Relaxed structures from a DFT study of an O vacancy holding one H in amorphous SnO2

They can include metastable forms and reference structures, such as a clean host or a free molecule. Learned potentials proposed many of the starting structures, and made any amorphous part.

A periodic cell (HO103Sn52, charge +1), relaxed in r2SCAN:
156
Lattice="12.5653 0 0 0 12.5653 0 0 0 12.5653" pbc="T T T"
O 7.427 5.616 0.053
Sn 4.592 8.221 0.148
O 9.1 8.163 0.125
O 12.126 8.358 0.083
O 10.911 10.601 0.133
O 6.522 8.873 0.219
O 0.121 0.912 0.316
Sn 8.242 2.384 0.332
Sn 2.07 1.43 0.495
Sn 1.073 7.092 0.502
O 1.959 3.436 0.778
O 9.815 0.827 0.954
O 4.028 10.061 1.001
Sn 0.193 10.244 1.046
O 8.352 10.953 1.02
Sn 10.556 4.696 1.261
O 2.425 5.847 1.523
O 12.385 5.73 1.56
O 5.293 12.329 1.615
O 7.214 1.443 1.728
Sn 7.939 8.921 1.665
O 11.816 3.247 1.781
O 8.694 3.838 1.752
O 1.315 8.694 1.844
O 5.575 4.831 1.893
Sn 11.433 1.275 1.974
Sn 7.5 5.406 2.172
O 4.265 7.849 2.186
O 2.853 1.29 2.26
Sn 1.117 4.43 2.332
O 1.857 11.156 2.341
Sn 7.334 12.133 2.293
O 9.647 6.151 2.368
O 11.775 11.4 2.541
Sn 4.12 5.927 2.656
O 7.172 7.326 2.735
Sn 3.049 9.479 2.663
O 9.701 8.992 2.755
H 0.534 1.064 2.894
O 6.886 10.19 2.926
Sn 4.665 1.007 3.052
O 9.035 12.092 3.483
Sn 10.4 7.306 3.835
Sn 10.388 10.62 3.785
Sn 1.587 12.552 3.753
O 11.082 1.731 3.914
O 0.943 3.264 3.887
O 12.335 7.104 3.891
O 5.195 2.599 4.042
O 2.556 5.42 4.009
O 6.244 12.537 4.074
O 7.674 5.125 4.217
O 8.213 2.311 4.32
O 4.116 10.365 4.255
O 2.451 8.479 4.369
O 3.379 0.387 4.516
O 5.053 5.8 4.513
O 10.557 4.596 4.673
Sn 6.162 10.267 4.783
Sn 9.539 0.916 4.894
Sn 6.835 6.745 5.064
Sn 1.324 6.967 5.117
O 10.789 9.137 5.079
O 1.067 11.014 5.068
O 8.905 7.279 5.228
Sn 12.125 3.498 5.256
O 10.829 11.931 5.34
Sn 6.49 1.713 5.363
Sn 8.823 3.991 5.444
O 5.981 8.428 5.415
O 1.08 0.967 5.704
Sn 3.802 4.755 5.694
O 8.137 10.274 5.667
Sn 2.701 9.997 5.78
O 0.371 5.399 5.986
O 2.766 3.177 6.237
O 8.051 0.545 6.287
O 10.013 2.39 6.317
O 7.026 3.425 6.296
Sn 3.158 1.183 6.41
O 2.871 6.395 6.446
Sn 9.341 8.822 6.519
Sn 12.488 12.094 6.47
O 1.302 8.547 6.63
O 5.895 11.138 6.561
O 5.105 1.309 6.668
O 6.487 6.158 6.992
O 3.109 11.711 6.972
O 12.427 3.142 7.169
O 3.865 9.233 7.246
O 8.901 4.859 7.335
O 4.704 4.537 7.499
O 10.928 7.717 7.453
Sn 7.724 11.505 7.468
O 12.182 10.545 7.647
O 11.325 0.379 7.891
Sn 0.49 4.875 7.936
O 8.317 7.713 7.949
O 9.339 10.267 7.916
Sn 6.881 4.169 8.121
Sn 2.852 7.617 8.063
Sn 9.708 1.717 8.182
Sn 4.717 10.907 8.174
Sn 12.561 8.639 8.283
O 3.078 1.603 8.471
Sn 9.748 6.351 8.478
O 0.987 6.773 8.486
Sn 6.331 7.382 8.618
Sn 3.772 3.459 8.845
O 6.301 12.235 8.822
O 8.96 12.525 8.816
O 8.013 2.515 8.89
O 6.269 9.578 8.861
O 11.389 5.218 9.002
Sn 10.696 11.302 9.027
O 5.629 2.808 9.153
O 1.916 4.21 9.18
O 4.411 7.256 9.155
O 1.804 9.001 9.227
O 10.822 2.44 9.636
O 6.41 5.43 9.623
O 3.34 11.218 9.64
O 0.912 0.28 9.809
O 11.594 9.636 9.849
O 8.968 5.143 9.995
Sn 6.625 1.322 10.114
Sn 2.876 0.527 10.158
O 10.014 7.531 10.224
O 7.192 7.715 10.48
Sn 10.709 4.217 10.663
O 10.852 12.441 10.741
Sn 12.207 1.387 10.777
O 3.92 4.177 10.805
O 8.987 10.327 10.817
O 4.841 0.728 10.938
Sn 2.473 9.739 10.924
Sn 6.97 9.675 10.851
O 2.252 2.157 11.193
O 12.527 3.373 11.195
O 4.551 9.659 11.17
Sn 1.898 4.202 11.334
O 8.175 0.905 11.438
Sn 8.684 6.596 11.449
Sn 5.76 4.86 11.512
O 1.026 5.909 11.481
Sn 10.606 8.981 11.507
O 6.571 11.426 11.613
O 6.684 3.057 11.706
O 1.04 10.636 11.873
O 10.485 5.703 12.103
O 2.614 8.095 12.078
Sn 9.401 11.913 12.121
O 9.975 3.168 12.215
O 2.898 12.374 12.19
O 4.727 6.328 12.274
Sn 4.767 11.612 12.371

A periodic cell (HO103Sn52, charge +1), relaxed in HSE06:
156
Lattice="12.5653 0 0 0 12.5653 0 0 0 12.5653" pbc="T T T"
O 7.424 5.638 0.056
O 9.103 8.166 0.119
O 12.135 8.349 0.069
O 10.905 10.592 0.105
Sn 4.58 8.232 0.168
O 6.516 8.87 0.202
O 0.123 0.946 0.304
Sn 8.231 2.391 0.305
Sn 2.081 1.402 0.476
Sn 1.091 7.09 0.51
O 1.928 3.406 0.768
O 9.841 0.808 0.891
O 8.337 10.95 0.996
O 4.071 10.06 1.055
Sn 0.169 10.186 1.065
Sn 10.533 4.749 1.274
O 2.423 5.811 1.558
O 12.377 5.771 1.565
O 5.33 12.37 1.565
O 7.305 1.426 1.727
O 11.805 3.305 1.732
O 8.683 3.879 1.715
Sn 7.935 8.919 1.652
Sn 11.411 1.358 1.892
O 5.554 4.888 1.912
O 1.321 8.668 1.853
O 2.847 1.254 2.234
Sn 7.479 5.417 2.179
O 4.228 7.831 2.194
Sn 1.077 4.427 2.28
Sn 7.342 12.124 2.285
O 9.656 6.159 2.41
O 1.872 11.13 2.374
O 11.799 11.245 2.558
Sn 4.098 5.933 2.717
O 7.187 7.328 2.702
Sn 3.046 9.477 2.679
O 9.675 8.988 2.771
H 0.49 1.003 2.922
O 6.891 10.185 2.912
Sn 4.641 0.944 3.047
O 9.033 12.064 3.478
O 11.04 1.697 3.794
Sn 10.381 10.608 3.794
Sn 1.565 12.525 3.758
O 0.89 3.339 3.872
Sn 10.384 7.336 3.855
O 5.234 2.542 3.954
O 12.304 7.089 3.967
O 6.239 12.508 4.05
O 2.55 5.495 4.074
O 7.69 5.133 4.227
O 8.228 2.333 4.316
O 4.134 10.347 4.269
O 2.429 8.519 4.391
O 3.352 0.375 4.503
O 5.058 5.761 4.551
O 10.565 4.594 4.718
Sn 9.55 0.924 4.843
Sn 6.176 10.245 4.769
Sn 6.836 6.711 5.109
Sn 1.33 7.007 5.138
O 10.754 9.138 5.095
O 1.08 11.021 5.103
O 8.897 7.277 5.245
Sn 6.496 1.723 5.31
Sn 12.192 3.648 5.316
O 10.843 11.954 5.318
O 5.994 8.402 5.367
Sn 8.832 3.979 5.458
O 1.099 0.95 5.737
Sn 3.767 4.796 5.74
O 8.14 10.257 5.655
Sn 2.722 10.026 5.792
O 2.776 3.162 6.119
O 0.398 5.457 6.061
O 8.045 0.536 6.212
O 10.02 2.366 6.303
O 7.037 3.415 6.296
Sn 3.174 1.194 6.396
O 2.865 6.434 6.488
Sn 9.322 8.813 6.534
Sn 12.478 12.105 6.469
O 5.119 1.3 6.607
O 5.918 11.074 6.568
O 1.301 8.563 6.655
O 6.476 6.146 7.023
O 3.162 11.725 6.965
O 12.441 3.206 7.198
O 8.898 4.86 7.343
O 3.85 9.245 7.26
Sn 7.735 11.53 7.409
O 4.681 4.498 7.51
O 10.912 7.728 7.484
O 12.156 10.553 7.637
O 11.343 0.382 7.904
O 9.308 10.27 7.909
Sn 0.496 4.917 8.012
O 8.303 7.699 7.955
Sn 6.888 4.149 8.12
Sn 2.838 7.654 8.091
Sn 9.723 1.722 8.164
Sn 4.736 10.896 8.179
Sn 12.551 8.66 8.283
O 3.099 1.632 8.463
Sn 9.738 6.353 8.494
O 0.98 6.808 8.527
Sn 6.318 7.36 8.649
O 6.325 12.22 8.785
O 8.969 12.534 8.753
O 8.021 2.501 8.867
Sn 3.801 3.463 8.902
O 6.217 9.536 8.913
O 11.377 5.226 9.033
Sn 10.677 11.301 9.002
O 4.399 7.238 9.141
O 5.651 2.794 9.155
O 1.942 4.226 9.197
O 1.785 9.024 9.252
O 10.808 2.436 9.633
O 6.408 5.407 9.621
O 3.344 11.222 9.621
O 0.941 0.298 9.832
O 11.569 9.643 9.833
O 8.974 5.148 10.008
Sn 2.906 0.53 10.138
Sn 6.634 1.288 10.081
O 10.014 7.527 10.238
O 7.211 7.702 10.479
Sn 12.194 1.374 10.75
Sn 10.698 4.201 10.672
O 10.838 12.435 10.712
O 3.933 4.182 10.831
Sn 6.992 9.656 10.85
O 8.979 10.32 10.807
O 4.862 0.708 10.9
Sn 2.45 9.76 10.945
O 2.31 2.154 11.2
O 12.534 3.348 11.152
O 4.49 9.692 11.214
Sn 1.905 4.173 11.344
O 8.155 0.897 11.419
Sn 5.772 4.879 11.522
O 1.055 5.877 11.524
Sn 8.687 6.597 11.456
Sn 10.608 8.981 11.5
O 6.554 11.399 11.576
O 6.678 3.082 11.725
O 1.047 10.639 11.932
O 10.476 5.689 12.101
O 2.604 8.111 12.097
Sn 9.396 11.899 12.103
O 9.966 3.159 12.211
O 4.747 6.369 12.222
O 2.926 12.366 12.165
Sn 4.774 11.585 12.364

A periodic cell (HO103Sn52, net moment 1 μB), relaxed in r2SCAN:
156
Lattice="12.5653 0 0 0 12.5653 0 0 0 12.5653" pbc="T T T"
O 12.527 0.979 0.043
Sn 4.681 12.094 0.021
O 7.355 5.601 0.085
Sn 4.57 8.153 0.061
O 12.027 8.293 0.115
O 9.078 8.079 0.175
O 10.816 10.588 0.164
O 6.481 8.812 0.294
Sn 8.123 2.284 0.354
Sn 2.023 1.377 0.527
Sn 1.08 7.117 0.48
O 3.813 10.088 0.613
O 1.889 3.419 0.815
O 9.493 0.658 1.013
Sn 0.123 10.127 1.013
O 8.25 10.837 0.991
O 3.943 1.314 1.158
Sn 11.151 1.693 1.321
Sn 10.568 4.977 1.432
O 2.427 5.844 1.502
O 6.955 1.283 1.647
O 11.826 3.506 1.68
O 8.725 3.828 1.659
O 12.393 5.934 1.747
Sn 7.942 8.817 1.733
O 1.373 8.691 1.791
O 5.55 4.72 1.949
O 5.32 11.854 1.913
O 4.253 7.924 2.123
H 1.283 1.164 2.15
Sn 7.449 5.334 2.205
O 1.988 11.233 2.238
Sn 1.11 4.498 2.365
O 9.47 6.291 2.366
Sn 7.384 12.006 2.358
Sn 4.146 5.965 2.548
Sn 3.092 9.572 2.554
O 11.99 10.978 2.72
O 7.033 7.252 2.778
O 9.683 8.876 2.885
Sn 4.754 0.965 2.96
O 7.004 10.07 3.056
O 11.239 1.311 3.261
O 9.069 11.977 3.538
Sn 1.153 12.444 3.592
O 0.847 3.147 3.76
Sn 10.42 10.505 3.867
O 5.319 2.548 3.957
O 2.511 5.465 3.998
Sn 10.378 7.111 4.049
O 12.336 7.28 4.044
O 6.358 12.528 4.138
O 3.128 0.622 4.187
O 8.416 2.373 4.182
O 7.643 5.087 4.234
O 4.164 10.414 4.229
O 2.425 8.59 4.325
O 5.02 5.867 4.444
Sn 9.799 0.997 4.629
O 10.532 5.101 4.602
Sn 6.18 10.238 4.838
Sn 6.812 6.747 5.042
Sn 6.66 1.75 5.248
Sn 1.344 7.062 5.162
O 1.108 11.12 5.207
O 8.788 7.338 5.306
O 10.759 9.132 5.26
O 10.981 12.021 5.284
Sn 9.027 4.085 5.392
O 5.967 8.416 5.531
Sn 0.698 3.24 5.681
Sn 3.781 4.922 5.679
Sn 2.752 10.044 5.744
O 8.126 10.29 5.739
O 2.742 3.197 5.937
O 1.109 1.144 5.953
O 10.257 2.457 6.117
O 0.641 5.32 6.123
Sn 3.291 1.147 6.235
O 7.238 3.394 6.25
O 8.273 0.655 6.26
O 2.946 6.583 6.427
O 5.199 1.381 6.528
Sn 9.295 8.818 6.618
O 5.902 11.213 6.555
Sn 12.533 12.165 6.571
O 1.312 8.614 6.686
O 3.199 11.768 6.912
O 6.495 6.09 6.99
O 9 4.856 7.347
O 3.876 9.296 7.255
O 4.659 4.401 7.374
Sn 7.752 11.591 7.406
O 0.036 3.179 7.509
O 10.931 7.721 7.554
O 12.151 10.601 7.71
O 11.28 0.426 7.894
Sn 9.637 1.731 7.951
Sn 6.927 4.184 8.049
O 8.295 7.672 8.026
O 9.282 10.275 7.98
Sn 2.837 7.749 8.126
Sn 0.461 5.008 8.155
Sn 4.775 10.91 8.191
O 3.123 1.678 8.366
Sn 12.563 8.726 8.369
Sn 9.75 6.338 8.546
O 0.981 6.886 8.588
Sn 6.308 7.367 8.626
O 8.93 0.009 8.785
O 8.011 2.53 8.811
O 6.279 9.567 8.824
O 6.302 12.281 8.788
Sn 3.81 3.501 8.906
O 4.387 7.034 9.014
Sn 10.631 11.327 9.025
O 5.662 2.852 9.101
O 2.014 4.362 9.245
O 11.353 5.25 9.163
O 1.827 9.125 9.31
O 10.676 2.404 9.543
O 0.916 0.279 9.583
O 6.377 5.391 9.61
O 3.477 11.246 9.695
O 11.475 9.637 9.876
Sn 6.608 1.339 10.049
O 8.913 5.082 10.038
Sn 2.859 0.567 10.059
O 9.969 7.478 10.297
Sn 12.172 1.361 10.544
O 7.11 7.689 10.518
Sn 10.604 4.074 10.715
O 10.798 12.399 10.731
O 4.784 0.921 10.91
O 3.927 4.11 10.881
O 4.619 9.177 10.879
Sn 6.729 9.659 10.916
O 8.809 10.268 10.856
O 12.49 3.341 11.018
Sn 2.603 9.833 11.076
O 2.154 2.123 11.18
O 8.047 0.839 11.407
Sn 1.865 4.143 11.382
Sn 5.741 4.833 11.519
Sn 8.593 6.57 11.462
Sn 10.507 8.974 11.534
O 0.896 5.795 11.593
O 6.264 11.431 11.614
O 6.715 3.06 11.67
O 0.928 10.509 11.83
O 2.581 7.999 11.984
O 2.739 12.304 12.001
O 10.35 5.528 12.138
Sn 9.271 11.842 12.078
O 10.061 2.762 12.252
O 4.688 6.206 12.452

A periodic cell (HO103Sn52, net moment 1 μB), relaxed in HSE06:
156
Lattice="12.5653 0 0 0 12.5653 0 0 0 12.5653" pbc="T T T"
O 12.523 1.003 0.036
Sn 4.681 12.075 0.024
O 7.348 5.61 0.077
Sn 4.569 8.14 0.087
O 12.038 8.288 0.079
O 10.819 10.576 0.128
O 9.083 8.074 0.174
Sn 8.124 2.285 0.332
O 6.483 8.796 0.297
Sn 2.032 1.369 0.518
Sn 1.081 7.105 0.489
O 3.834 10.07 0.664
O 1.866 3.405 0.792
O 9.519 0.653 0.961
Sn 0.103 10.091 0.999
O 8.26 10.841 0.994
O 3.932 1.291 1.173
Sn 11.147 1.687 1.316
Sn 10.54 4.971 1.409
O 7.012 1.275 1.639
O 8.696 3.852 1.634
O 2.41 5.826 1.556
O 11.791 3.506 1.683
O 12.376 5.922 1.724
Sn 7.95 8.823 1.731
O 1.355 8.681 1.796
O 5.348 11.877 1.897
O 5.52 4.8 1.965
H 1.275 1.148 2.128
O 4.228 7.894 2.14
Sn 7.429 5.351 2.204
Sn 1.068 4.475 2.312
O 2.006 11.215 2.268
O 9.492 6.27 2.391
Sn 7.396 12.007 2.358
Sn 4.104 5.968 2.644
Sn 3.081 9.552 2.561
O 11.984 10.947 2.695
O 7.066 7.262 2.769
O 9.681 8.872 2.891
Sn 4.752 0.943 2.962
O 7.014 10.079 3.054
O 11.199 1.336 3.248
O 9.083 11.974 3.534
Sn 1.193 12.429 3.596
O 0.857 3.197 3.759
O 5.354 2.52 3.911
Sn 10.426 10.501 3.851
O 2.539 5.508 4.061
Sn 10.368 7.094 4.064
O 12.318 7.254 4.087
O 6.36 12.518 4.128
O 3.139 0.623 4.192
O 8.421 2.384 4.196
O 7.65 5.105 4.232
O 4.169 10.389 4.235
O 2.402 8.607 4.335
O 5.039 5.848 4.494
Sn 9.789 0.999 4.627
O 10.507 5.117 4.676
Sn 6.186 10.235 4.832
Sn 6.824 6.743 5.063
Sn 6.662 1.75 5.23
Sn 1.344 7.076 5.177
O 1.13 11.138 5.224
O 8.789 7.355 5.312
O 10.742 9.156 5.263
O 10.997 12.04 5.261
Sn 9.006 4.082 5.408
O 5.971 8.413 5.493
Sn 0.757 3.262 5.677
Sn 3.774 4.965 5.732
Sn 2.764 10.05 5.747
O 8.116 10.284 5.75
O 2.778 3.204 5.926
O 1.131 1.157 5.977
O 10.209 2.447 6.139
O 0.698 5.327 6.137
O 8.248 0.641 6.22
Sn 3.296 1.14 6.24
O 7.218 3.398 6.247
O 2.952 6.63 6.446
O 5.196 1.385 6.492
Sn 9.293 8.828 6.621
O 5.91 11.183 6.563
Sn 12.528 12.181 6.553
O 1.305 8.626 6.692
O 3.227 11.77 6.902
O 6.492 6.099 7.003
O 3.855 9.31 7.266
O 4.64 4.418 7.409
O 8.967 4.866 7.361
Sn 7.754 11.604 7.381
O 0.026 3.209 7.466
O 10.921 7.734 7.566
O 12.17 10.623 7.71
O 11.291 0.431 7.885
Sn 9.647 1.738 7.964
Sn 6.935 4.179 8.049
O 8.294 7.676 8.022
O 9.281 10.29 7.97
Sn 2.832 7.764 8.139
Sn 0.462 5.013 8.154
Sn 4.784 10.905 8.196
O 3.139 1.668 8.376
Sn 12.56 8.735 8.356
Sn 9.741 6.344 8.546
O 0.975 6.891 8.574
Sn 6.311 7.361 8.638
O 8.943 0.014 8.741
O 8.012 2.523 8.798
O 6.313 12.277 8.775
Sn 3.813 3.483 8.915
O 6.248 9.55 8.855
O 4.393 7.066 9.006
Sn 10.64 11.334 8.999
O 5.67 2.845 9.091
O 11.345 5.243 9.141
O 2.006 4.34 9.234
O 1.815 9.107 9.328
O 10.68 2.404 9.549
O 0.92 0.3 9.61
O 6.388 5.384 9.602
O 3.469 11.238 9.682
O 11.459 9.637 9.854
Sn 6.601 1.331 10.036
O 8.927 5.091 10.043
Sn 2.864 0.554 10.065
O 9.961 7.473 10.297
O 7.118 7.687 10.514
Sn 12.16 1.357 10.553
Sn 10.608 4.079 10.706
O 10.783 12.396 10.706
O 4.791 0.897 10.9
O 3.927 4.1 10.864
O 4.598 9.184 10.92
Sn 6.715 9.643 10.928
O 8.787 10.255 10.868
O 12.489 3.336 11.002
Sn 2.603 9.81 11.079
O 2.178 2.115 11.186
O 8.034 0.834 11.391
Sn 1.869 4.124 11.362
Sn 5.745 4.837 11.498
Sn 8.59 6.57 11.464
Sn 10.499 8.969 11.516
O 0.938 5.78 11.612
O 6.248 11.407 11.62
O 6.709 3.068 11.673
O 0.963 10.51 11.863
O 2.577 8.006 12.023
O 2.757 12.3 12.004
O 10.35 5.526 12.126
Sn 9.263 11.83 12.062
O 10.05 2.784 12.249
O 4.684 6.22 12.359

A periodic cell (HO103Sn52, charge -1), relaxed in r2SCAN:
156
Lattice="12.5653 0 0 0 12.5653 0 0 0 12.5653" pbc="T T T"
O 7.4 5.566 0.042
Sn 4.612 8.156 0.034
Sn 4.714 12.104 0
O 9.09 8.094 0.146
O 12.068 8.318 0.067
O 10.897 10.587 0.115
O 0.131 0.971 0.226
O 6.509 8.869 0.266
Sn 8.232 2.309 0.37
Sn 1.074 7.098 0.417
Sn 2.164 1.476 0.527
O 3.855 10.103 0.608
O 1.992 3.526 0.706
O 9.869 0.836 1.035
O 4.149 1.391 1.049
Sn 0.196 10.162 0.963
O 8.36 10.906 1.025
Sn 10.519 4.663 1.196
O 12.356 5.745 1.475
O 2.406 5.927 1.527
O 7.08 1.266 1.633
O 1.387 8.691 1.745
Sn 7.954 8.85 1.679
O 11.812 3.277 1.783
O 8.645 3.76 1.768
O 5.341 11.86 1.907
Sn 11.582 1.296 2.042
O 5.539 4.808 1.954
O 4.308 7.946 2.103
H 1.857 1.439 2.221
Sn 1.103 4.472 2.25
Sn 7.467 5.344 2.176
O 1.915 11.242 2.201
O 9.61 6.069 2.351
Sn 7.397 12.024 2.373
Sn 3.093 9.59 2.502
Sn 4.123 6.012 2.617
O 11.888 10.982 2.609
O 7.148 7.263 2.749
O 9.686 8.864 2.809
Sn 4.738 0.971 2.919
O 7.065 10.086 3.048
O 9.134 12.067 3.498
Sn 1.166 12.545 3.567
O 0.967 3.338 3.831
O 12.341 7.118 3.825
Sn 10.405 10.504 3.812
Sn 10.393 7.154 3.869
O 11.082 1.931 4.047
O 5.264 2.506 3.992
O 2.579 5.498 3.986
O 3.101 0.61 4.12
O 6.325 12.473 4.144
O 7.659 5.089 4.23
O 4.143 10.414 4.183
O 8.236 2.251 4.324
O 2.435 8.559 4.262
O 5.057 5.859 4.487
O 10.53 4.732 4.732
Sn 6.168 10.267 4.807
Sn 9.597 0.9 4.949
Sn 6.844 6.752 5.046
O 1.045 11.058 5.042
Sn 1.337 7.038 5.061
O 10.814 9.082 5.141
Sn 12.101 3.515 5.177
O 8.896 7.26 5.249
O 10.927 11.933 5.277
Sn 6.506 1.644 5.36
O 5.972 8.427 5.44
Sn 8.812 3.965 5.454
O 1.028 1.029 5.74
Sn 3.779 4.84 5.661
Sn 2.698 10.043 5.68
O 8.133 10.243 5.74
O 0.396 5.46 5.93
Sn 3.08 1.213 6.19
O 2.767 3.232 6.181
O 8.099 0.504 6.349
O 7.027 3.362 6.306
O 9.952 2.419 6.375
O 2.88 6.49 6.402
Sn 9.37 8.813 6.546
O 5.902 11.198 6.542
Sn 12.525 12.112 6.501
O 5.01 1.271 6.552
O 1.308 8.604 6.599
O 3.095 11.76 6.844
O 6.513 6.163 6.984
O 12.392 3.213 7.097
O 3.862 9.311 7.191
O 8.872 4.867 7.332
O 4.694 4.555 7.441
O 10.956 7.721 7.491
Sn 7.719 11.444 7.544
O 12.249 10.588 7.708
O 11.235 0.368 7.83
Sn 0.475 4.928 7.874
O 9.404 10.274 7.928
Sn 2.859 7.705 8.032
O 8.331 7.719 7.953
Sn 6.857 4.206 8.09
Sn 4.7 10.989 8.111
Sn 9.642 1.688 8.21
Sn 0.034 8.674 8.324
O 3.047 1.58 8.365
Sn 9.753 6.347 8.473
O 1.004 6.813 8.463
Sn 6.351 7.433 8.598
Sn 3.737 3.427 8.733
O 6.366 9.687 8.767
O 6.266 12.318 8.797
O 7.991 2.536 8.937
O 8.929 12.495 8.892
O 11.386 5.223 8.982
O 4.436 7.16 8.997
Sn 10.722 11.329 9.046
O 5.611 2.834 9.082
O 1.891 4.209 9.098
O 1.856 9.045 9.261
O 10.807 2.411 9.633
O 6.422 5.441 9.628
O 0.851 0.296 9.681
O 3.436 11.237 9.656
O 11.539 9.623 9.853
O 8.95 5.133 9.966
Sn 2.809 0.546 10.081
Sn 6.598 1.367 10.111
O 9.963 7.522 10.22
O 7.152 7.762 10.477
Sn 10.675 4.196 10.629
O 3.894 4.156 10.71
Sn 12.246 1.398 10.805
O 10.861 12.445 10.756
O 4.768 0.899 10.887
O 4.684 9.231 10.869
Sn 6.792 9.733 10.891
O 8.874 10.326 10.892
Sn 2.639 9.781 11
O 2.139 2.151 11.144
O 12.487 3.416 11.169
Sn 1.877 4.196 11.258
O 1.012 5.909 11.408
Sn 8.617 6.583 11.421
O 8.164 0.867 11.466
Sn 5.726 4.794 11.462
Sn 10.53 8.974 11.501
O 6.336 11.49 11.631
O 6.69 3.015 11.686
O 0.999 10.508 11.764
O 2.635 8.012 11.982
O 2.768 12.346 12.039
O 10.437 5.691 12.061
O 9.925 3.172 12.211
Sn 9.42 11.917 12.155
O 4.722 6.218 12.346

A periodic cell (HO103Sn52, charge -1), relaxed in HSE06:
156
Lattice="12.5653 0 0 0 12.5653 0 0 0 12.5653" pbc="T T T"
O 7.396 5.58 0.038
O 12.08 8.316 0.042
Sn 4.722 12.087 0.001
O 9.097 8.1 0.146
Sn 4.603 8.157 0.065
O 10.908 10.583 0.094
O 0.143 0.996 0.212
Sn 8.233 2.319 0.344
O 6.509 8.855 0.265
Sn 1.077 7.089 0.429
Sn 2.178 1.466 0.506
O 1.978 3.511 0.676
O 3.876 10.091 0.672
O 9.913 0.826 1.011
Sn 0.189 10.134 0.962
O 8.37 10.916 1.028
O 4.144 1.357 1.056
Sn 10.496 4.674 1.205
O 12.34 5.75 1.47
O 7.148 1.263 1.621
O 2.389 5.899 1.57
O 8.626 3.793 1.735
Sn 7.955 8.862 1.672
O 11.792 3.28 1.763
O 1.371 8.676 1.757
O 5.378 11.88 1.89
Sn 11.598 1.299 2.03
O 5.524 4.869 1.972
O 4.277 7.92 2.121
H 1.855 1.443 2.195
Sn 1.062 4.444 2.187
Sn 7.452 5.363 2.179
O 1.905 11.219 2.219
O 9.623 6.067 2.379
Sn 7.413 12.033 2.375
Sn 3.077 9.574 2.518
O 11.885 10.956 2.602
Sn 4.095 6.013 2.679
O 7.179 7.275 2.732
O 9.684 8.889 2.807
Sn 4.714 0.931 2.922
O 7.079 10.099 3.043
O 9.147 12.077 3.502
Sn 1.161 12.518 3.565
O 0.954 3.407 3.816
Sn 10.407 10.521 3.811
O 5.297 2.466 3.934
O 12.307 7.132 3.877
Sn 10.373 7.203 3.862
O 11.105 1.935 4.041
O 3.084 0.602 4.108
O 2.589 5.559 4.051
O 6.329 12.457 4.135
O 7.668 5.106 4.235
O 4.143 10.395 4.186
O 8.254 2.269 4.328
O 2.408 8.576 4.279
O 5.066 5.832 4.523
O 10.521 4.71 4.761
Sn 6.173 10.266 4.795
Sn 9.612 0.922 4.938
Sn 6.844 6.74 5.071
Sn 1.327 7.047 5.077
O 10.773 9.109 5.145
O 1.051 11.066 5.055
Sn 12.107 3.55 5.171
Sn 6.514 1.649 5.323
O 8.893 7.272 5.251
O 10.936 11.956 5.27
O 5.979 8.422 5.386
Sn 8.807 3.967 5.466
Sn 3.76 4.869 5.699
Sn 2.702 10.05 5.687
O 8.125 10.239 5.744
O 1.055 1.008 5.77
O 0.398 5.476 5.95
O 2.804 3.217 6.128
Sn 3.092 1.206 6.19
O 8.09 0.5 6.294
O 7.025 3.359 6.3
O 9.935 2.409 6.388
O 2.86 6.501 6.44
O 5.021 1.253 6.499
Sn 12.521 12.118 6.502
O 1.297 8.61 6.609
Sn 9.35 8.815 6.556
O 5.91 11.153 6.551
O 3.129 11.754 6.835
O 6.501 6.173 6.999
O 12.397 3.235 7.078
O 3.838 9.306 7.197
O 8.85 4.875 7.339
O 4.685 4.543 7.455
O 10.934 7.735 7.508
Sn 7.725 11.476 7.502
O 12.238 10.594 7.703
O 11.249 0.368 7.841
Sn 0.467 4.937 7.882
O 9.375 10.282 7.928
Sn 2.844 7.712 8.049
O 8.322 7.711 7.956
Sn 6.853 4.196 8.081
Sn 4.713 10.957 8.117
Sn 9.658 1.698 8.218
Sn 0.022 8.681 8.313
O 3.074 1.585 8.368
Sn 9.742 6.35 8.483
O 0.982 6.824 8.468
Sn 6.342 7.422 8.619
Sn 3.748 3.424 8.754
O 6.314 9.643 8.804
O 6.285 12.295 8.786
O 8.937 12.508 8.847
O 7.991 2.525 8.921
O 11.371 5.213 8.976
O 4.427 7.174 8.993
Sn 10.708 11.328 9.029
O 5.62 2.825 9.074
O 1.9 4.217 9.083
O 1.839 9.036 9.273
O 10.797 2.409 9.649
O 6.428 5.429 9.616
O 3.433 11.229 9.641
O 0.873 0.318 9.701
O 11.519 9.626 9.836
O 8.964 5.143 9.979
Sn 2.831 0.54 10.076
Sn 6.606 1.359 10.094
O 9.963 7.518 10.232
O 7.161 7.754 10.481
Sn 10.681 4.196 10.636
O 3.902 4.164 10.701
O 10.85 12.438 10.738
Sn 12.237 1.386 10.801
O 4.794 0.874 10.876
O 4.654 9.241 10.914
Sn 6.781 9.714 10.897
O 8.863 10.322 10.905
Sn 2.633 9.765 10.995
O 2.192 2.151 11.139
O 12.499 3.401 11.131
Sn 1.885 4.18 11.24
Sn 5.736 4.809 11.45
O 1.043 5.887 11.44
Sn 8.623 6.587 11.431
O 8.158 0.862 11.458
Sn 10.529 8.978 11.493
O 6.325 11.46 11.635
O 6.693 3.03 11.679
O 1.03 10.507 11.797
O 2.627 8.023 12.017
O 2.795 12.34 12.027
O 10.431 5.678 12.067
O 9.923 3.178 12.21
Sn 9.423 11.912 12.152
O 4.734 6.238 12.295
